Simulation summary

HSE06 predicts that rhombohedral InGaAl5N7 (#160) has a Debye temperature from elastic constants of 736.6 K.
PBEsol predicts that tetragonal Mg2HgZnS4 (#121) has a Debye temperature from elastic constants of 265.4 K.
r2SCAN predicts that Au2NiSn (P4/mmm) has a Debye temperature from elastic constants of 163.2 K.
PBEsol gives orthorhombic Sc3S4 (#65) a Debye temperature from elastic constants of 505.4 K.
r2SCAN predicts that monoclinic Li2MgY3S6 (#12) has a Debye temperature from elastic constants of 416.7 K.
PBEsol predicts that Mg2CdZn2O5 (I-4m2) has a Debye temperature from elastic constants of 386.5 K.
r2SCAN gives Hf3Ga3Al2 (Pmmm) a Debye temperature from elastic constants of 353.2 K.
PBEsol gives tetragonal OsIn3 (#136) a Debye temperature from elastic constants of 287.1 K.
PBEsol predicts that orthorhombic Cd3STe2 (#44) has a Debye temperature from elastic constants of 174.7 K.
EAM (force field) predicts that orthorhombic TaW7 (#65) has a Debye temperature from elastic constants of 363.0 K.
PBEsol predicts that orthorhombic Nb2Pd2GeSi (#26) has a Debye temperature from elastic constants of 401.1 K.
r2SCAN predicts that monoclinic VPtGe (#11) has a Debye temperature from elastic constants of 344.2 K.
PBEsol gives rhombohedral Ba2LiO2F (#166) a Debye temperature from elastic constants of 221.0 K.
r2SCAN gives tetragonal CdTiN2 (#122) a Debye temperature from elastic constants of 413.1 K.
r2SCAN gives trigonal Cd2Be2SeTe3 (#156) a Debye temperature from elastic constants of 205.6 K.
PET-OMAD-S (machine-learned potential) gives monoclinic SrSn2 (#12) a Debye temperature from elastic constants of 175.1 K.
rVV10 predicts that monoclinic C4H4I2HgN2 (#15) has a Debye temperature from elastic constants of 126.2 K.
PET-MAD-S 1.6 (machine-learned potential) predicts that orthorhombic GaAl3P2Sb2 (#38) has a Debye temperature from elastic constants of 346.7 K.
r2SCAN predicts that tetragonal TaRhNi2 (#123) has a Debye temperature from elastic constants of 441.0 K.
MACE-MPA-0 (machine-learned potential) gives AlB3NP3 (Pm) a Debye temperature from elastic constants of 696.5 K.
r2SCAN predicts that monoclinic LiScTiCoCu2Al3 (#6) has a Debye temperature from elastic constants of 454.0 K.
PBEsol gives ScCN2F (Cmcm) a Debye temperature from elastic constants of 555.8 K.
PBEsol predicts that orthorhombic ScSi2 (scandium disilicide) (#63) has a Debye temperature from elastic constants of 631.0 K.
r2SCAN gives monoclinic ZrTaAg8 (#12) a Debye temperature from elastic constants of 234.6 K.
PBEsol gives double perovskite LiLa2NbO6 a Debye temperature from elastic constants of 423.8 K.
r2SCAN predicts that Si3CO8 (C2) has a Debye temperature from elastic constants of 468.7 K.
r2SCAN gives monoclinic Pt2ZnSi2 (#12) a Debye temperature from elastic constants of 326.4 K.
r2SCAN predicts that CuAlS2 (P42/m) has a Debye temperature from elastic constants of 198.7 K.
r2SCAN gives CoSnAl2 (Cmcm) a Debye temperature from elastic constants of 404.1 K.
r2SCAN gives TiVCr (Imma) (on the lattice of TiTaCr) a Debye temperature from elastic constants of 362.2 K.
HSE06 predicts that tetragonal TiAg (#141) (remark: doubtful) has a Debye temperature from elastic constants of 302.6 K.
PET-OMat-S (machine-learned potential) predicts that cubic PuTl3 (#221) has a Debye temperature from elastic constants of 136.6 K.